Calculated properties

H interstitial near the interfaces of a Hf₀.₅Zr₀.₅O₂/SiO₂/Si(001) gate stack, 3.1 Å into the amorphous Hf0.5Zr0.5O2 from interface 2, the first interface of SiO2 with Hf0.5Zr0.5O2, bonded to 1 O at charge +1, bonded to 2 Hf + 1 Zr at charge -1, Fermi level at the VBM of Si, against H2 molecules | hybrid DFT (HSE06) (remark: one site in one model; not checked against measurements) | formation energy (charge +1): -0.82 eV | formation energy (charge -1): 1.47 eV
reaction 1/2 [Cu(iPr-amd)]2(g) + [Al(CH3)2Cl]2(g) → Cu(s) + Al(iPr-amd)Cl2(g) + Al(CH3)3(g) + CH3(g), iPr-amd: N,N'-diisopropylacetamidinate | ωB97M-V with measured sublimation enthalpies (remark: this method missed its lab check) | reaction enthalpy at 298 K: 1.03 eV
crystalline InGaZnO₄ (R3m) at a substitutional Re doping level of 1.4×10²¹/cm³ (Zn-site fraction 11.1%), structure with Ga and Zn occupying different layers, periodically repeated neutral dopant, undoped r2SCAN lattice parameters, site symmetry 1, scalar-relativistic | DFT (r2SCAN) (remark: the same calculation in HSE06 missed its lab check; another form is close in energy, and other methods may prefer it) | computed change in the band gap (undoped host with as many electrons in jellium): -0.002 eV | rise of the absorption edge (undoped host with as many electrons in jellium): 1.354 eV | optical effective mass (undoped host with as many electrons in jellium): 0.465 m_e | unscreened plasma energy (undoped host with as many electrons in jellium): 2.01 eV
Mo(110), with half a layer of O in threefold hollows (2×1), one impact of a neutral 25 eV Ar atom, incident along the normal, on a line that passes 0.97 Å from Mo 0.1 Å below the top and 1.70 Å from Mo at the top, slab at 0 K, depths below the host's highest atom, negative above it | r2SCAN molecular dynamics (remark: one trajectory, not a mean) | kinetic energy of the projectile (at 38 fs): 3.54 eV | kinetic energy of the projectile (at 53.2 fs): 5.69 eV | kinetic energy of the projectile (at 65.1 fs): 6.87 eV | kinetic energy of the projectile (at 76.2 fs): 7.35 eV | kinetic energy of the projectile (at 97.8 fs): 7.48 eV | kinetic energy of the projectile (at 108.6 fs): 7.47 eV
gaseous VOF2, name: difluorooxovanadium | binary-encounter-Bethe (BEB) theory on G0W0 levels//ωB97X-D3(BJ) (remark: not checked against measurements) | total electron-impact ionization cross section at 100 eV: 7.09 Å² | total electron-impact ionization cross section at 200 eV: 6.49 Å² | total electron-impact ionization cross section at 500 eV: 4.30 Å² | total electron-impact ionization cross section at 1000 eV: 2.74 Å²
quartz (SiO₂) (space group P3₂21), B interstitial, total magnetic moment 1 μB for q = +2 and 0 μB for q = +1, metastable configuration at q = +1 | HISS (remark: one charge is never the lowest (negative U)) | mass-weighted displacement ΔQ between the charge states (+2/+1): 7.04 amu^½ Å | largest displacement of an atom between the charge states (+2/+1): 0.74 Å
O vacancy near the interface of amorphous SiO₂ on one-layer MoS₂, 4.5 Å into the amorphous SiO2 from interface 1, total charge +1, reaction: Si-H-Si → Si-Si + H on a nearby anion | HSE06+D3(BJ) (remark: one path at one site in one model; the products have a lower arrangement; not checked against measurements) | reverse barrier: 1.63 eV | reaction energy (final less initial state): 0.42 eV
β-Si₃N₄, B-for-Si substitution neighboring a vacant N site, on N bonded to 3 Si at 1.73 Å on average, magnetization 1 μB per cell at charge +1 and 0 μB per cell at charge 0 | DD-r2SCAN (remark: one charge is never the lowest (negative U); such barriers missed their lab check, and real ones can be far lower) | Marcus capture barrier (electron capture at charge +1): 2.33 eV | classical capture barrier from the configuration-coordinate curves (hole capture at charge 0): 0.00 eV | Marcus capture barrier (hole capture at charge 0): 0.01 eV